{"formula": "Mo1 O5 Si1", "sg": "Amm2", "xc": "PBE", "enthalpy of formation [eV per atom]": -1.91}